rhombohedral GeI3 (R-3), at the lattice parameters of SiI3 | HSE06+D3 | theoretical direct band gap 2.979 eV